Calculated properties

Crystal, Space group, Case, observed, Functional, Result
BiSnF5, Pc, -, -, r²SCAN+rVV10, ρ 6.56 g/cc; E_compound − E_competing phases 65 meV/atom; E_coh 4.00 eV per atom
orthorhombic Mn2NiLaN3, "Immm, orthorhombic", -, -, r2SCAN, ρ 6.95 g/cc; E_compound − E_competing phases 41 meV/atom; E_coh 4.98 eV per atom; N(E_F) 0.22 per eV per atom
Ti2Ge3SiF18, P-1, -, -, r2SCAN, ρ 2.82 g/cc; E_compound − E_competing phases 26 meV/atom; E_coh 4.72 eV per atom
tetragonal ferrous chromate, "I4_1md, tetragonal", -, -, r²SCAN+U, ρ 4.92 g/cc; E_compound − E_competing phases 127 meV/atom; N(E_F) 0.21 per eV per atom
Co2MnSiO6, R3, -, -, r²SCAN+U, ρ 5.28 g/cc; E_compound − E_competing phases 50 meV/atom
monoclinic WGaBa3N5, "P2_1, monoclinic", non-spin-polarized, -, r2SCAN, ρ 6.56 g/cc; E_coh 5.05 eV per atom
trigonal Al6CrTi11N6, "P31m, trigonal", -, -, r2SCAN, ρ 4.41 g/cc; E_compound − E_competing phases 45 meV/atom; E_coh 5.60 eV per atom; N(E_F) 0.44 per eV per atom
monoclinic TiGa2BaO6, "P2_1/c, monoclinic", -, -, r2SCAN, ρ 5.10 g/cc; E_compound − E_competing phases 22 meV/atom; E_coh 5.67 eV per atom
CuHg, Pm-3m, -, -, r²SCAN+rVV10, ρ 13.85 g/cc; E_coh 2.28 eV per atom; N(E_F) 0.247 per eV per atom
hexagonal RuW2C, "P6_3/mmc, hexagonal", -, -, r2SCAN, ρ 15.77 g/cc; E_compound − E_competing phases 76 meV/atom; E_coh 7.49 eV per atom; N(E_F) 0.41 per eV per atom
TiTaBi2, C2/m, -, -, r²SCAN+rVV10, ρ 11.95 g/cc; E_compound − E_competing phases 44 meV/atom; E_coh 4.70 eV per atom; N(E_F) 0.54 per eV per atom
rhombohedral Mo4Sb2Te11, "R3, rhombohedral", -, -, optB86b-vdW, ρ 6.62 g/cc; E_compound − E_competing phases 72 meV/atom
tetragonal BeBP3, "I4_1md, tetragonal", -, -, r2SCAN, ρ 2.69 g/cc; E_compound − E_competing phases 136 meV/atom; E_coh 4.33 eV per atom
monoclinic Pd5As3, "C2, monoclinic", -, -, r²SCAN+rVV10, ρ 9.70 g/cc; E_compound − E_competing phases 70 meV/atom; E_coh 4.24 eV per atom; N(E_F) 0.45 per eV per atom
SrLaTiMoO6, Pmmm, -, -, r2SCAN, ρ 6.20 g/cc; E_compound − E_competing phases 59 meV/atom; E_coh 6.42 eV per atom
monoclinic InMn2SmSi2O10, "C2, monoclinic", -, -, HSE06, ρ 5.39 g/cc; E_compound − E_competing phases 59 meV/atom
tetragonal Ba2O3, "P4/nmm, tetragonal", -, -, r2SCAN, ρ 5.74 g/cc; E_compound − E_competing phases 20 meV/atom; E_coh 4.86 eV per atom
tetragonal AuCuSe2, "P4_2/mmc, tetragonal", non-spin-polarized, -, r²SCAN+rVV10, ρ 7.88 g/cc; E_coh 3.48 eV per atom; N(E_F) 0.375 per eV per atom
monoclinic Y8Si, "P2_1/c, monoclinic", -, -, r2SCAN, ρ 4.32 g/cc; E_compound − E_competing phases 37 meV/atom; E_coh 4.38 eV per atom; N(E_F) 0.66 per eV per atom
Lu3CuO5, Pnma, -, -, r2SCAN, ρ 8.67 g/cc; E_compound − E_competing phases 41 meV/atom; E_coh 6.72 eV per atom
Y3Zr3CoSb2, P-62m, -, -, PBEsol, ρ 6.68 g/cc; E_compound − E_competing phases 81 meV/atom; N(E_F) 1.76 per eV per atom
tetragonal PdMn, "P4/mmm, tetragonal", -, -, r2SCAN, ρ 9.02 g/cc; E_compound − E_competing phases 155 meV/atom; E_coh 4.05 eV per atom; N(E_F) 0.25 per eV per atom
tetragonal ZnAgCoMoVSi, "P4/nmm, tetragonal", -, -, r2SCAN, ρ 8.13 g/cc; E_compound − E_competing phases 242 meV/atom; E_coh 4.09 eV per atom; N(E_F) 0.63 per eV per atom
zinc blende cuprous chloride, -, -, "density = 4.14 g/cm³ (cubic, 298 K)", SCAN, ρ 4.31 g/cc